Computed values

Compound & Symmetry & System & Functional & Remark & Result \\
\hline
gas-phase reaction Ti(iPr)(NMe2)3 → Ti(NMe2)3 + iPr & - & - & a collision-limit estimate on r2SCAN-D4//PBE0-D3(BJ) & not checked against measurements & log10 k∞ (s⁻¹), upper bound, 200 °C -4.6; log10 k∞ (s⁻¹), upper bound, 300 °C -0.4; log10 k∞ (s⁻¹), upper bound, 400 °C 2.6 \\
monoclinic zirconium dioxide & - & V_Zr, total magnetization (μB): 1 for q = -1, 0 for q = -2, metastable minimum for q = -1 & HSE06 & one charge is never the lowest (negative U); such values missed their lab check & PL FWHM (0 K, electron capture, initial charge -1) 0.53 eV \\
monoclinic hafnia & - & V_O-C_O, charge -1, spin 1/2, on the O site with 4 Hf at a mean 2.20 Å and the O site with 3 Hf at a mean 2.08 Å, about C1 symmetry, nucleus: O with 3 Hf at 2.05 to 2.14 Å, 3.61 Å from the atom with the most spin & r2SCAN on HSE06 geometries & in a test radical the isotropic part was over 25% off the all-electron value & isotropic hyperfine interaction with the oxygen-17 nucleus -12.6 MHz; oxygen-17 anisotropic hyperfine constant b, defined by A∥ = a + 2b -2.96 MHz \\
bare W(100) & - & one impact of a neutral 15 eV He atom, incident along the normal, on a line that passes 0.70 Å from W at the top and 1.64 Å from W 1.5 Å below the top, slab at 0 K, at the moment of the greatest force on the projectile & RPBE on r2SCAN geometries & not checked against measurements; one trajectory, not a mean & potential energy relative to the slab at rest and the projectile at infinity 10.33 eV \\
Cl substituting for Mo at the coincidence interface of tetragonal MoSi2(110) with N-terminated TiN(111) & - & one solute atom per 0.71 nm², matched at 4:9 surface cells, rotated by 0.1°, TiN strained by 0.9% and 0.6% & RPBE & the same calculation in r2SCAN missed its lab check; an idealized interface, with no sites tried inside the TiN; the fracture surfaces are metastable & Rice-Wang change in work of separation per solute atom, solute on the MoSi2 fracture surface (negative if embrittling) -5.69 eV \\
the reactant complex of the gas-phase ligand exchange Rh(acac)3 + BH3 → RhH(acac)2 + BH2OC(CH3)(CHC(CH3)(O)) & - & singlet; acac: acetylacetonate & PBE0-D3(BJ)//ωB97X-D3(BJ) & not checked against measurements & ΔH(298 K) relative to separated reactants -67.0 kJ mol⁻¹ \\
tungsten disilicide & I4/mmm, no. 139 & Au_W, element-rich limits at μi = μi(pure element) or where a vacancy formation energy reaches zero, other compounds neglected & RPBE on r2SCAN geometries & not checked against measurements; may not be converged with the cell's size & heat of solution of bulk gold at the W-rich limit 3.69 eV; heat of solution of bulk gold at the Si-rich limit 2.78 eV \\
c-silicon & - & V_Si-N_Si, in the lowest-energy configuration along its migration path & PBEsol & the same calculation in r2SCAN missed its lab check & ΔV_rel (q = -1, EF = EV) -36.8 Å³; V_rel (q = -1, EF = CBM) -33.7 Å³ \\